crystal, space group, case, functional, result, expt.
Bi₂SbGaTe₆, "Cm, monoclinic", +0.5% biaxial strain in the (100) plane, rev-vdW-DF2, length of lattice vector a 20.38 Å; b lattice parameter 4.308 Å; c-axis lattice parameter 7.526 Å; mass per unit volume 6.987 g/cm³; mean nearest-neighbour (NN) spacing 2.965 Å; minimum first-shell distance around Bi 3.086 Å, -
ZrTi₂N₃, "C2/m, monoclinic", +1.2% biaxial strain in the (010) plane, r²SCAN, length of lattice vector a 13.67 Å; b lattice parameter 3.066 Å; c-axis lattice parameter 6.255 Å; mass per unit volume 5.963 g/cm³; mean nearest-neighbour (NN) spacing 2.144 Å; minimum first-shell distance around N 2.120 Å, -
Mg₁₀RhNi₃, "P6₃/mmc, hexagonal", -, GGA-PBE, length of lattice vector a 8.418 Å; c-axis lattice parameter 8.205 Å, -
MnNiSSe, "Pmc2₁, orthorhombic", +1% uniaxial strain along [100], GGA-PBEsol, length of lattice vector a 3.762 Å; b lattice parameter 5.571 Å; c-axis lattice parameter 6.495 Å; mass per unit volume 5.482 g/cm³; mean nearest-neighbour (NN) spacing 2.210 Å; minimum first-shell distance around Se 2.350 Å, -
Ag₃CuAl₈, "C222, orthorhombic", -1.6% biaxial strain in the (001) plane, r²SCAN, length of lattice vector a 5.051 Å; b lattice parameter 8.530 Å; c-axis lattice parameter 9.083 Å; mass per unit volume 5.117 g/cm³; mean nearest-neighbour (NN) spacing 2.598 Å; minimum first-shell distance around Ag 2.526 Å, -
silicon(IV) oxide (SiO₂), "Pna2₁, orthorhombic", +2.4% uniaxial strain along [010], GGA-PBEsol, length of lattice vector a 5.116 Å; b lattice parameter 7.238 Å; c-axis lattice parameter 5.066 Å; mass per unit volume 2.128 g/cm³; mean nearest-neighbour (NN) spacing 1.619 Å; minimum first-shell distance around O 1.619 Å, "unstrained SiO2 (amorphous, silica glass): density 2.21 g/cm³"
Mn₃AlC, "Pm3̄m, cubic", -, GGA-PBE, length of lattice vector a 3.803 Å; mass per unit volume 6.153 g/cm³; mean nearest-neighbour (NN) spacing 2.059 Å; minimum first-shell distance around Al 2.689 Å; longest Al–X distance (X = first-shell neighbor) 2.689 Å, a = 3.872 Å (E2_1)
Pt₅CoSi₂Ge, "Pm, monoclinic", -1% biaxial strain in the (001) plane, GGA-PBEsol, length of lattice vector a 6.253 Å; b lattice parameter 3.562 Å; c-axis lattice parameter 6.430 Å; mass per unit volume 15.37 g/cm³; mean nearest-neighbour (NN) spacing 2.387 Å; minimum first-shell distance around Co 2.313 Å, -
PdCo₁₁, "Pmm2, orthorhombic", at 10 GPa, GGA-PBEsol, length of lattice vector a 2.464 Å; b lattice parameter 11.86 Å; c-axis lattice parameter 4.250 Å; mass per unit volume 10.10 g/cm³; mean nearest-neighbour (NN) spacing 2.394 Å; mean distance d_avg of the 12 nearest atoms from the Pd site 2.487 Å, -
NbW₂MoSi₈, "Cmmm, orthorhombic", -, GGA-PBEsol, length of lattice vector a 4.545 Å; b lattice parameter 7.904 Å; c-axis lattice parameter 9.088 Å; mass per unit volume 7.947 g/cm³; mean nearest-neighbour (NN) spacing 2.612 Å, -
HfZrTi₄N₆, "P3m1, trigonal", -, GGA-PBEsol, length of lattice vector a 3.058 Å; c-axis lattice parameter 14.93 Å; mass per unit volume 7.487 g/cm³; mean nearest-neighbour (NN) spacing 2.142 Å, -
LiAgCl₂, "R3̄m, rhombohedral", -0.8% uniaxial strain along [1-100], GGA-PBEsol, length of lattice vector a 3.701 Å; c-axis lattice parameter 18.52 Å; mass per unit volume 4.189 g/cm³; mean nearest-neighbour (NN) spacing 2.595 Å; minimum first-shell distance around Ag 2.715 Å; longest Ag–X distance (X = first-shell neighbor) 2.722 Å, -
InAlNSb, "Pm, monoclinic", +1.6% biaxial strain in the (001) plane, PBE+D3(BJ), length of lattice vector a 5.786 Å; b lattice parameter 3.259 Å; c-axis lattice parameter 8.543 Å; mass per unit volume 5.727 g/cm³; mean nearest-neighbour (NN) spacing 2.208 Å; minimum first-shell distance around N 1.882 Å, -
BaAl2HfO6, R32, at 4.5 GPa, GGA-PBE, length of lattice vector a 5.351 Å; c-axis lattice parameter 13.14 Å; mass per unit volume 7.118 g/cm³; mean nearest-neighbour (NN) spacing 1.998 Å; mean distance d_avg of the 3 nearest atoms from the Hf site 2.054 Å, -
GdRu₃Pt₃As₄, "P6̄m2, hexagonal", -, PBE+U, length of lattice vector a 7.292 Å; c-axis lattice parameter 3.954 Å, -
Na₂AgI₃, "P3̄m1, trigonal", +0.8% biaxial strain in the (0001) plane, GGA-PBEsol, length of lattice vector a 4.458 Å; c-axis lattice parameter 10.75 Å; mass per unit volume 4.798 g/cm³; mean nearest-neighbour (NN) spacing 3.107 Å; minimum first-shell distance around I 3.031 Å; longest I–X distance (X = first-shell neighbor) 3.201 Å, -
Co4GeSi3, R3, +1% uniaxial strain along [1-100], GGA-PBE, length of lattice vector a 6.379 Å; c-axis lattice parameter 7.797 Å; mass per unit volume 7.165 g/cm³; mean nearest-neighbour (NN) spacing 2.337 Å; minimum first-shell distance around Si 2.324 Å; longest Si–X distance (X = first-shell neighbor) 2.813 Å, -
CoPd₂Ni, "P4/mmm, tetragonal", -, GGA-PBE, length of lattice vector a 3.822 Å; c-axis lattice parameter 3.635 Å; mass per unit volume 10.33 g/cm³; mean nearest-neighbour (NN) spacing 2.637 Å; minimum first-shell distance around Co 2.637 Å; longest Co–X distance (X = first-shell neighbor) 2.703 Å, -
Cu₂SeTe, "P6̄m2, hexagonal", +1.6% uniaxial strain along [0001], GGA-PBEsol, length of lattice vector a 3.975 Å; c-axis lattice parameter 5.309 Å; mass per unit volume 7.628 g/cm³; mean nearest-neighbour (NN) spacing 2.598 Å; minimum first-shell distance around Te 2.679 Å; longest Te–X distance (X = first-shell neighbor) 2.679 Å, -
α-gallium(III) phosphate, "P3₁21, trigonal", -1.5% biaxial strain in the (0001) plane, GGA-PBE, length of lattice vector a 4.935 Å; c-axis lattice parameter 11.34 Å; mass per unit volume 3.430 g/cm³; mean nearest-neighbour (NN) spacing 1.595 Å; minimum first-shell distance around P 1.547 Å; longest P–X distance (X = first-shell neighbor) 1.547 Å, "unstrained GaPO4 (trigonal (quartz form), P3121): density 3.54 g/cm³ (X-ray density); unstrained GaPO4 (trigonal, P3121): a = 4.87, c = 11.05 Å"
Mg₇SiN₆, "Ibam, orthorhombic", +0.8% biaxial strain in the (001) plane, GGA-PBE, length of lattice vector a 5.533 Å; b lattice parameter 10.36 Å; c-axis lattice parameter 11.41 Å; mass per unit volume 2.867 g/cm³; mean nearest-neighbour (NN) spacing 1.995 Å; minimum first-shell distance around N 1.766 Å, -
CoFe, "Cmmm, orthorhombic", +0.5% uniaxial strain along [001], GGA-PBEsol, length of lattice vector a 2.768 Å; b lattice parameter 3.977 Å; c-axis lattice parameter 3.958 Å; mass per unit volume 8.746 g/cm³; mean nearest-neighbour (NN) spacing 2.415 Å; minimum first-shell distance around Fe 2.415 Å, "unstrained CoFe (wairauite, Pm-3m): density 8.23 g/cm³ (calculated from X-ray cell)"
Ga₃AlAs₄, "Pmm2, orthorhombic", -, GGA-PBEsol, length of lattice vector a 4.010 Å; b lattice parameter 8.024 Å; c-axis lattice parameter 5.656 Å; mass per unit volume 4.889 g/cm³; mean nearest-neighbour (NN) spacing 2.452 Å; minimum first-shell distance around Ga 2.450 Å, -
Ga₂AlInO₆, "R3, rhombohedral", -3% biaxial strain in the (0001) plane, GGA-PBE, length of lattice vector a 4.989 Å; c-axis lattice parameter 13.96 Å; mass per unit volume 6.248 g/cm³; mean nearest-neighbour (NN) spacing 1.924 Å; minimum first-shell distance around Ga 1.921 Å; longest Ga–X distance (X = first-shell neighbor) 2.087 Å, -
W₃VS₇Se, "P3m1, trigonal", -, PBE+D3(BJ), length of lattice vector a 3.167 Å; c-axis lattice parameter 24.07 Å; mass per unit volume 7.194 g/cm³; mean nearest-neighbour (NN) spacing 2.402 Å; minimum first-shell distance around S 2.347 Å; longest S–X distance (X = first-shell neighbor) 2.409 Å, -
Sn₄S₅Se₃, "R3m, rhombohedral", -1.6% biaxial strain in the (0001) plane, LDA, length of lattice vector a 7.240 Å; c-axis lattice parameter 18.32 Å; mass per unit volume 5.223 g/cm³; mean nearest-neighbour (NN) spacing 2.582 Å; minimum first-shell distance around S 2.542 Å; longest S–X distance (X = first-shell neighbor) 2.561 Å, -
HfTi3N4, C2/m, -3% biaxial strain in the (100) plane, r²SCAN, length of lattice vector a 10.30 Å; b lattice parameter 2.965 Å; c-axis lattice parameter 5.151 Å; mass per unit volume 8.089 g/cm³; mean nearest-neighbour (NN) spacing 2.096 Å; minimum first-shell distance around N 2.071 Å, -
PbPdS₂, "Imma, orthorhombic", -, r²SCAN, length of lattice vector a 6.484 Å; b lattice parameter 11.60 Å; c-axis lattice parameter 4.761 Å; mass per unit volume 7.008 g/cm³; mean nearest-neighbour (NN) spacing 2.463 Å, -
anti-CdCl2-type dicesium oxide, -, at 2 GPa, r²SCAN, length of lattice vector a 4.093 Å; c-axis lattice parameter 18.77 Å; mass per unit volume 5.157 g/cm³; mean nearest-neighbour (NN) spacing 2.808 Å; minimum first-shell distance around Cs 2.808 Å; longest Cs–X distance (X = first-shell neighbor) 2.808 Å, "Cs2O (anti-CdCl2 type, R-3m) at ambient pressure: a = 4.256, c = 18.99 Å (single crystal, single-crystal X-ray diffraction), density 4.71 g/cm³ (powder, calculated from measured lattice constants, X-ray density)"
InGaSb₂, "P3m1, trigonal", +3% uniaxial strain along [1-100], GGA-PBE, length of lattice vector a 4.624 Å; c-axis lattice parameter 7.441 Å; mass per unit volume 5.265 g/cm³; mean nearest-neighbour (NN) spacing 2.752 Å; minimum first-shell distance around In 2.836 Å; longest In–X distance (X = first-shell neighbor) 2.876 Å, -
Ni₂Ti₂O₇, "C2/m, monoclinic", -, PBE+U, length of lattice vector a 6.218 Å; b lattice parameter 8.452 Å; c-axis lattice parameter 5.139 Å; conventional unit-cell parameter β 99.70 deg, -
BiSb3Se4Te2, Pm, -, PBE+D3(BJ), length of lattice vector a 7.167 Å; b lattice parameter 4.128 Å; c-axis lattice parameter 9.876 Å; mass per unit volume 6.707 g/cm³; mean nearest-neighbour (NN) spacing 2.851 Å; conventional unit-cell parameter β 103.9 deg, -